Simulation summary

Q: What does HISS + transition-state theory with a kT/h prefactor give for a Si dangling bond (backed by two O and one Si) near the interface of SiO2 on Si(110) (1.4 Å into the amorphous SiO2 from interface 1, total charge +1, reaction: Si-H → bare Si + H in a nearby bond) (remark: one path at one site in one model; the same calculation in HSE06 missed its lab check)?
A: The log10 of the zero-point-corrected reverse rate per second (at 125 °C) is 5.7 and the log10 of the zero-point-corrected reverse rate per second (at 400 °C) is 8.9.

Q: What does transition-state theory on r2SCAN+rVV10 give for (1-ethyl-1,4-cyclohexadiene)(ethylbenzene)ruthenium adsorbed on clean Ru(0001) (1.01 nm² cell, gas at 10 Pa) (remark: crowded by its periodic images; the adsorbed molecule has a nearly broken bond)?
A: The log10 of the equilibrium fractional coverage by the intact molecule, ignoring reactions (250 °C) is 0.0.